Crystal & Symmetry & Case & Theory & Remark & Result \\
\hline
Cd$_{5}$OTe$_{4}$ & #119 & ε_[001] = -3.6%, uniaxial & PBEsol & - & harmonic average of the effective mass of holes over crystal directions 0.772 m_e; strain energy per atom 2.967 meV/atom; uniaxial tensile stress (negative in compression) -0.892 GPa \\
CdZn4Se3Te2 & Cm & -0.8% biaxial strain in the (001) plane & SevenNet-0 (machine-learned potential) & - & strain energy per atom 0.636 meV/atom; mean in-plane normal stress in the tension-positive convention -0.473 GPa \\
As$_{2}$SbTe$_{3}$ & #164 & - & MS2 & doubtful: it includes the strain energy of another functional's geometry & E$_{f}$ 0.01 eV per atom \\
PtCuGaZn & #216 & - & MACE-MPA-0 (machine-learned potential) & - & minimum optical phonon frequency ω$_{min}$ at the Γ point (imaginary modes negative) 88.26 cm^-1 \\